Formula & System & Functional & Result \\
\hline
aqueous [Ru(C6H5O7)(OH)(H2O)2] & octahedral, triplet, ligand bound by 1 alcohol O and 2 carboxyl O, protonated at carboxyl O; ligand, in any protonation state: citrate & ωB97M-V/SMD//B3LYP-D4 with no outer waters & IAO charge on Ru 1.62 e; IAO charge on the 2-hydroxypropane-1,2,3-tricarboxylate ligand -1.61 e; net IAO charge on coordinated hydroxide -0.42 e; IAO group charge averaged over the water ligands 0.20 e; most positive IAO partial charge among the hydrogen atoms 0.450 e; Ru spin population 1.55 \\
[Ru(NH3)4(H2O)2]⁴⁺ in aqueous solution & geometry: octahedral, multiplicity: 3 & ωB97M-V/SMD//B3LYP-D4 with no outer waters & IAO charge on Ru 1.70 e; average intrinsic atomic orbital (IAO) charge per ammonia ligand 0.41 e; IAO group charge averaged over the water ligands 0.32 e; most positive IAO partial charge among the hydrogen atoms 0.477 e; Ru spin population 1.88 \\